According to LDA, SbTaO4 [Cmmm] (remark: doubtful) has a hole effective mass (harmonic mean over directions) of 1.369 m₀.
According to PBEsol, TiHf<sub>2</sub>O<sub>6</sub> [C222] (remark: doubtful) has a hole effective mass (harmonic mean over directions) of 1.872 m₀.
At the PBE level, YLuAl2O6 [P-3m1, No. 164] (+0.8% biaxial strain in the (0001) plane) shows a hole effective mass (harmonic mean over directions) of 1.176 m₀, an E<sub>strained</sub> − E<sub>unstrained</sub> of 0.934 meV per atom and a direction-averaged in-plane stress σ<sub>ip</sub> (positive for tension) of 1.760 GPa.
According to r2SCAN, magnesium metagermanate [R32] (+0.8% (11-20) biaxial strain) (remark: doubtful) has a hole effective mass (harmonic mean over directions) of 2.514 m₀.
According to LDA, Li2BiNbO6 [R-3] has a hole effective mass (harmonic mean over directions) of 2.583 m₀.
According to LDA, rutile SnO2 [P42/mnm] (+1.5% biaxial strain in the (110) plane, other dimensions held) has a hole effective mass (harmonic mean over directions) of 1.415 m₀, an E<sub>strained</sub> − E<sub>unstrained</sub> of 8.997 meV per atom and a direction-averaged in-plane stress σ<sub>ip</sub> (positive for tension) of 7.573 GPa.
According to LDA, dirubidium trisulfide [Cmc2<sub>1</sub>] (remark: doubtful: the differences between the cells may be largely numerical noise or rounding) has a hole effective mass (harmonic mean over directions) of 3.001 m₀.
According to LDA, tripotassium phosphide [P6<sub>3</sub>/mmc] (+5.4% shear deformation between [1-100] and [0001]) (remark: doubtful) has a hole effective mass (harmonic mean over directions) of 1.507 m₀.
At the r2SCAN level, Ag<sub>2</sub>PbGeTe<sub>4</sub> [Ama2] (-0.8% (001) biaxial strain) (remark: doubtful) shows a hole effective mass (harmonic mean over directions) of 0.291 m₀.
At the mBJ level, zinc-blende GaP [F-43m] shows a hole effective mass (harmonic mean over directions) of 0.283 m₀. In experiments on it, the hole mass is 0.5 m_e (zincblende, 300 K).
At the PBEsol level, In3Al5Sb8 [P3m1] (remark: doubtful: the gap is so narrow that the bands may be inverted) shows a hole effective mass (harmonic mean over directions) of 0.126 m₀.
At the PBE level, a 2D sheet of W<sub>2</sub>MoS<sub>3</sub>Se<sub>3</sub> shows a hole effective mass (harmonic mean over directions) of 0.497 m₀.
According to rSCAN, FeAsS [P21/c] (+6.75% shear strain between [100] and [010]) (remark: doubtful) has a hole effective mass (harmonic mean over directions) of 1.672 m₀.
According to PBE, natrite (disodium carbonate) (+3.6% biaxial strain in (100), no Poisson relaxation) (remark: doubtful) has a hole effective mass (harmonic mean over directions) of 3.221 m₀.
According to PBE, Sr<sub>2</sub>HfSnO<sub>6</sub> [P4/mmm] (remark: doubtful) has a hole effective mass (harmonic mean over directions) of 1.361 m₀.
According to PBE, a sheet of In3Ga5Se8 (remark: doubtful) has a hole effective mass (harmonic mean over directions) of 4.338 m₀.
According to AM05, CrMoO<sub>6</sub> [P2<sub>1</sub>/m] (-2.25% (001) biaxial strain) (remark: doubtful) has a hole effective mass (harmonic mean over directions) of 1.666 m₀.
According to PBEsol, ordered Mg<sub>0.375</sub>Zn<sub>0.625</sub>O [Cm] (-2.25% biaxial strain in (100), no Poisson relaxation) has a hole effective mass (harmonic mean over directions) of 0.745 m₀, an E<sub>strained</sub> − E<sub>unstrained</sub> of 12.92 meV per atom and a direction-averaged in-plane stress σ<sub>ip</sub> (positive for tension) of -7.758 GPa.
At the MS2 level, ordered Ga<sub>0.5</sub>Al<sub>0.5</sub>As [P3m1] (0.5 GPa) shows a hole effective mass (harmonic mean over directions) of 0.196 m₀.
At the PBE level, Cd2SeSO8 [Pm, No. 6] (+2% biaxial strain in the (001) plane, other dimensions held) (remark: doubtful) shows a hole effective mass (harmonic mean over directions) of 2.362 m₀.
According to r2SCAN+D3(BJ), ordered Hf<sub>0.5</sub>Zr<sub>0.5</sub>Cl<sub>4</sub> [P2] (+1.5% (001) biaxial strain) (remark: doubtful) has a hole effective mass (harmonic mean over directions) of 2.059 m₀.
At the PBE level, Y<sub>2</sub>ScAlO<sub>6</sub> [P4/mmm] (remark: doubtful) shows a hole effective mass (harmonic mean over directions) of 0.726 m₀.
According to optB88-vdW, ordered In<sub>0.75</sub>Al<sub>0.25</sub>N [Pm] (-0.75% (100) biaxial strain) has a hole effective mass (harmonic mean over directions) of 0.186 m₀.
At the rev-vdW-DF2 level, SnMgO2 [P4/nmm] shows a hole effective mass (harmonic mean over directions) of 0.724 m₀.